First-principles data

crystal	symmetry	case	theory	remark	result
Nb3Ta2HfN6	P-6m2, hexagonal	Zr substitutional on Ta (Zr_Ta), 1 in every 8 substituted	PBEsol	-	DOS near EF (about ±0.4 eV) 0.245 states/eV per atom
M'-YTaO4	P2/c	Ca substituting for Ta, 1 in 4	r²SCAN+D3(BJ)-ATM	-	net spin magnetization integrated over the cell 3 μB; largest atomic spin magnetic moment 0.756 μB
Bi3AsSe3O4	Amm2, orthorhombic	-	r2SCAN	-	V/N 19.4 Å³/atom
SnTi2O6	P-31m, trigonal	(10-10) slab, film thickness 13.0 Å	HSE06	-	theoretical lowest direct band-gap energy E_dir 3.604 eV
AgCd2TlS4	I-42m	O substituting for S, 1 in 16	DD-PBE0	-	theoretical energy separation between the highest filled and lowest empty states 0.885 eV
ScHfIrCu	F-43m	-	r2SCAN	-	theoretical E_gap 0.00 eV
HfCu2P2	P-3m1, trigonal	(10-11) slab, film thickness 8.6 Å	HSE06	doubtful: it includes the strain energy of another functional's geometry	surface energy per unit area 1.81 J m-2
CaLi2I4	C2/m, monoclinic	(110) slab, film thickness 4.3 Å	PBEsol	-	electron affinity 2.65 eV